crystal, space group, system, method, remark, result
"m-HfO2 (111) slab in vacuum (P21/c, 5 cation layers)", -, "at -3% biaxial strain, bare", one-shot HSE06 on r2SCAN+rVV10 orbitals and geometries, not checked against measurements, "surface energy σ (mean of both faces, relative to the equally strained crystal) 1.21 J/m2; energy with respect to strain-free monoclinic bulk (P21/c) 430.8 meV per cation; relative energy of the identically strained bulk counterpart (unstrained monoclinic P21/c bulk taken as zero) 84.3 meV per cation"
"unsupported w-AlN(11-20) film (P6_3mc, 10 cation layers)", -, "in-plane lattice relaxed, with areas as cut, bare", one-shot HSE06 on r2SCAN+rVV10 orbitals and geometries, not checked against measurements, surface energy σ (mean of both faces) 2.45 J/m2; formation energy E_f with respect to bulk wurtzite (P63mc) 408.1 meV per cation
"unsupported ultrathin film of alpha-phase Al2O3 (corundum, R-3c) consisting of 12 cation layers parallel to (10-10)", -, "indexed on a 4.8 × 4.8 × 13.0 Å cell, with 2 × (O added as a peroxide) on each face per 62 Å² cell", PBEsol on r2SCAN+rVV10 geometries, not checked against measurements, "surface energy σ (mean of both faces, relative to the crystal and free O2 at 0 K) 2.11 J/m2; total energy referenced to the bulk alpha phase (corundum structure, R-3c) and isolated O2 molecules (T = 0 K) 338.5 meV per cation; energy to add oxygen from O2 to the adsorbate-free film as peroxide, per added atom (negative if downhill) -0.348 eV; abs. face-to-face vacuum-level offset 0.00 eV"
free-standing (110) film of 10 cation layers cut from zinc blende (F-43m) GaN, -, "indexed on a 4.5 × 4.5 × 4.5 Å cell, bare", one-shot HSE06 on r2SCAN+rVV10 orbitals and geometries, not checked against measurements, surface energy σ (mean of both faces) 1.94 J/m2; formation energy E_f with respect to bulk wurtzite (P63mc) 364.3 meV per cation; energy of the crystal that it was cut from relative to the bulk wurtzite (P63mc) phase 17.9 meV per cation
free-standing (100) slab of nonpolar orthorhombic (Pbcn) Hf0.5Zr0.5O2 with 8 cation layers, -, "indexed on a 4.9 × 5.7 × 5.2 Å cell, Hf and Zr in alternate planes, bare", PBEsol on r2SCAN+rVV10 geometries, not checked against measurements, "surface energy σ (mean of both faces) 1.86 J/m2; ΔE vs. bulk monoclinic (P21/c) 576.1 meV per cation; bulk energy difference ΔE, parent phase minus monoclinic (P21/c) phase 146.2 meV per cation; abs. face-to-face vacuum-level offset 0.00 eV"
RuAl, "Pm-3m, no. 221", "(401) facet, unreconstructed, vicinal to Al-ended (100), lowest-energy edge termination in PBEsol at midway chemical potentials, whose least coordinated atom is Al with 6 neighbours, with 0.5 more Al atoms per period than the crystal and its terraces would have", DFT-PBEsol, not checked against measurements, surface energy σ (chemical potentials midway between the pure elements' limits) 1.75 J/m2
"slab model of the orthorhombic Pca21 ZrO2 (010) surface (free-standing, 4 cation layers)", -, "polar axis c, with 2 H2O taken up on each face per 27 Å² cell", r2SCAN on r2SCAN+rVV10 geometries, the same calculation in r2SCAN+rVV10 missed its lab check; it may have no barrier to the lower form; only metastable, "surface energy σ (mean of both faces, relative to the crystal and free H2O at 0 K) -0.17 J/m2; binding energy per adsorbed H2O relative to the pristine film (negative for favorable binding) -1.681 eV"
unsupported (001) thin film of brookite-phase TiO2 with 6 cation layers, -, "indexed on a 9.2 × 5.4 × 5.1 Å cell, in-plane lattice relaxed, with areas as cut, bare", r2SCAN+rVV10, not checked against measurements, surface energy σ (mean of both faces) 1.40 J/m2; abs. face-to-face vacuum-level offset 0.00 eV
CoSi2, -, "(132) facet, fluorite structure, unreconstructed, terrace ending in a whole Si-Co-Si layer, vicinal to (111), third lowest-energy edge termination in PBEsol at midway chemical potentials, whose least coordinated atom is Co with 4 neighbours, with 1 fewer Si atom per period than the crystal and its terraces would have", RPBE on rescaled PBEsol geometries, not checked against measurements, surface energy σ (chemical potentials midway between the pure elements' limits) 1.75 J/m2
isolated slab of 16 cation layers cleaved from bulk rutile GeO2 (P42/mnm) along the (001) plane, -, bare, r2SCAN+rVV10, not checked against measurements, surface energy σ (mean of both faces) 2.57 J/m2; total energy referenced to the bulk rutile structure (space group P42/mnm) 388.7 meV per cation; abs. face-to-face vacuum-level offset 0.00 eV
freestanding 6-cation-layer (-201) slab cleaved from bulk C2/m β-Ga2O3, -, "indexed on a 12.2 × 3.0 × 5.8 Å cell, 2×1 cell, with 2 HF taken up on each face per 45 Å² cell", LDA on r2SCAN+rVV10 geometries, not checked against measurements, "surface energy σ (mean of both faces, relative to the crystal and free HF at 0 K) -0.19 J/m2; energy relative to the bulk β (C2/m) phase and free HF at 0 K -44.8 meV per cation; binding energy per adsorbed HF relative to the pristine film (negative for favorable binding) -1.773 eV"
Ni2Al3, P-3m1, "(0001) surface, outer planes as cut: Ni/Al/Al/Ni at depths of 0.0/1.0/2.4/3.5 Å, axes: 4.0 × 4.0 × 4.9 Å", rev-vdW-DF2, not checked against measurements, surface energy σ (at mid-range chemical potentials) 3.07 J/m2; surface energy σ (Al-poor limit) 2.95 J/m2; surface energy σ (Al-rich limit) 3.19 J/m2
8-cation-layer free-standing (100) slab of NaCl-type MgO (Fm-3m), -, "2×2 cell, with 1 H2O taken up on each face per 35 Å² cell", r2SCAN+rVV10, this method missed its lab check, "surface energy σ (mean of both faces, relative to the crystal and free H2O at 0 K) 0.98 J/m2; binding energy per adsorbed H2O relative to the pristine film (negative for favorable binding) -0.668 eV"
TiSi2, "Fddd, no. 70", "(131) facet, outer planes as cut: TiSi2/TiSi2/TiSi2/TiSi2 at depths of 0.0/0.6/2.3/2.9 Å, axes: 4.8 × 8.3 × 8.5 Å", rev-vdW-DF2, not checked against measurements, surface energy σ 1.97 J/m2
MoSi2, "I4/mmm, no. 139", "(100) facet, axes: 3.2 × 3.2 × 7.9 Å", r2SCAN+rVV10//rev-vdW-DF2, not checked against measurements, surface energy σ 3.10 J/m2
CuAl, "C2/m, no. 12", "(110) facet, outer planes as cut: Cu/Cu/Cu/Al at depths of 0.0/0.4/0.8/1.0 Å, axes: 12.1 × 4.1 × 6.9 Å", rev-vdW-DF2, not checked against measurements, surface energy σ (at mid-range chemical potentials) 1.92 J/m2; surface energy σ (Al-poor limit) 1.86 J/m2; surface energy σ (Al-rich limit) 1.99 J/m2
ZrSi2, "Cmcm, no. 63", "(021) facet, outer planes as cut: Zr/Zr/Si/Si at depths of 0.0/0.3/0.9/1.3 Å, axes: 3.7 × 14.8 × 3.7 Å", rev-vdW-DF2, not checked against measurements, surface energy σ (at mid-range chemical potentials) 2.67 J/m2; surface energy σ (Si-poor limit) 2.61 J/m2; surface energy σ (Si-rich limit) 2.73 J/m2
Mo3Al, Pm-3n, "(210) surface, outer planes as cut: Al/Mo/AlMo4/Mo at depths of 0.0/0.6/1.1/1.7 Å", optB88-vdW//rev-vdW-DF2, not checked against measurements, surface energy σ (at mid-range chemical potentials) 2.76 J/m2
IrSi, "Pnma, no. 62", "(001) facet, outer planes as cut: Ir/Si/Si/Ir at depths of 0.0/0.9/1.7/2.6 Å, axes: 5.6 × 3.3 × 6.3 Å", rev-vdW-DF2, not checked against measurements, surface energy σ 2.91 J/m2
Rh2Si, "Pnma, no. 62", "(101) facet, outer planes as cut: Rh/Rh/Rh/Si at depths of 0.0/0.2/0.4/0.7 Å, number 2 by rising energy of 2 such terminations, which differ deeper down, axes: 5.5 × 3.9 × 7.4 Å", RPBE//rev-vdW-DF2, not checked against measurements, surface energy σ (at mid-range chemical potentials) 2.31 J/m2